Computed values

gallium arsenide (F4̄3m), substitutional S on the As site at the (111) intrinsic stacking fault, net charge +1, measured from its energy in the bulk on whichever side of the polar fault is lower in energy by r2SCAN (VASP) (remark: not checked against measurements; uncertain by about 0.005 eV from the potential step across the fault) -> site energy E_site in hexagonal (ABA) stacking at a distance of 0.4 Å from the central plane of the fault in the anion-face direction -0.019 eV, relative energy of the site with local hexagonal stacking 2.9 Å from the fault midplane on the cation-face side -0.012 eV, relative defect energy ΔE at a cubic (k) site 3.7 Å from the fault mid-plane towards the anion-polar face -0.002 eV, relative defect energy ΔE at a cubic (k) site 10.2 Å from the fault mid-plane towards the anion-polar face 0.002 eV
germanium (Fd3̄m), Fe interstitial at the (111) coherent twin boundary, charge state 0, relative to its most stable bulk site by PBEsol on rescaled r2SCAN geometries (VASP) (remark: not checked against measurements) -> site energy ΔE for 6-fold Ge coordination, 0.0 Å from the central plane of the planar defect -0.173 eV
silicon carbide (P6₃mc), Te substituting for Si at the (0001) stacking fault, (4,1) in Zhdanov notation,, 4H polytype, Zhdanov notation read toward the Si face, charge state 0, relative to the same defect at the bulk h site by HSE06 on r2SCAN geometries (VASP) (remark: not checked against measurements) -> site energy at 0.3 Å from the fault center toward the cation face (cubic stacking) -0.256 eV, relative defect energy ΔE at a cubic (k) site 2.2 Å from the fault mid-plane towards the anion-polar face -0.293 eV
silicon (Fd3̄m), Ge_Si at the (111) extrinsic stacking fault, net charge 0, measured from its energy on the bulk site by HSE06 on r2SCAN geometries (VASP) (remark: not checked against measurements) -> site energy ΔE in a cubic (ABC) stacking environment, 1.2 Å from the central plane of the planar defect 0.006 eV, segregation energy in a hexagonally stacked layer 2.0 Å from the fault centre -0.014 eV, segregation energy in a hexagonally stacked layer 4.3 Å from the fault centre -0.014 eV
scandium trialuminide (Pm3̄m), Ge substituting for Al at the (111) antiphase boundary, displacement vector 1/2[11̄0], relative to its bulk site by r2SCAN (VASP) (remark: not checked against measurements) -> E_site at d = 1.1 Å from the fault center (neighbors: 8 Al, 4 Sc) -0.191 eV, E_site at d = 1.1 Å from the fault center (neighbors: 9 Al, 3 Sc) -0.045 eV, E_site at d = 3.5 Å from the fault center (neighbors: 4 Sc, 8 Al) -0.157 eV, E_site at d = 10.6 Å from the fault center (neighbors: 4 Sc, 8 Al) 0.002 eV